monoclinic K₂B₁₂F₁₂ in C2/c | r2SCAN + spin-orbit coupling | spin-orbit-induced spin splitting in the valence band: 0.00 meV | VB spin-splitting coefficient α: 0.00 eV Å | conduction band spin-splitting energy: 0.00 meV | conduction-band spin-splitting coefficient α: 0.00 eV Å
orthorhombic TiCaO₃ in Imma | r2SCAN + spin-orbit coupling | spin-orbit-induced spin splitting in the valence band: 0.00 meV | VB spin-splitting coefficient α: 0.00 eV Å | conduction band spin-splitting energy: 0.00 meV | conduction-band spin-splitting coefficient α: 0.00 eV Å
rhombohedral Co₂O₃ in R3̄ | r2SCAN + spin-orbit coupling | spin-orbit-induced spin splitting in the valence band: 0.00 meV | VB spin-splitting coefficient α: 0.00 eV Å | conduction band spin-splitting energy: 0.00 meV | conduction-band spin-splitting coefficient α: 0.00 eV Å
K2W(O2)4 in R-3c | r2SCAN + spin-orbit coupling | spin-orbit-induced spin splitting in the valence band: 0.00 meV | VB spin-splitting coefficient α: 0.00 eV Å | conduction band spin-splitting energy: 0.00 meV | conduction-band spin-splitting coefficient α: 0.00 eV Å
tetragonal CuLiCs₂Cl₆ in I4/mmm | r2SCAN + spin-orbit coupling | spin-orbit-induced spin splitting in the valence band: 0.00 meV | VB spin-splitting coefficient α: 0.00 eV Å | conduction band spin-splitting energy: 0.00 meV | conduction-band spin-splitting coefficient α: 0.00 eV Å
LiHCl2 in Cm | r2SCAN + spin-orbit coupling | spin-orbit-induced spin splitting in the valence band: 0.00 meV | VB spin-splitting coefficient α: 0.07 eV Å | conduction band spin-splitting energy: 0.00 meV
orthorhombic CaN₂H₂₀B₄ in Aea2 | r2SCAN + spin-orbit coupling | spin-orbit-induced spin splitting in the valence band: 0.00 meV | conduction band spin-splitting energy: 0.00 meV
monoclinic Nb₂Ca₂O₇ | r2SCAN + spin-orbit coupling | spin-orbit-induced spin splitting in the valence band: 2 meV | VB spin-splitting coefficient α: 0.06 eV Å | conduction band spin-splitting energy: 1 meV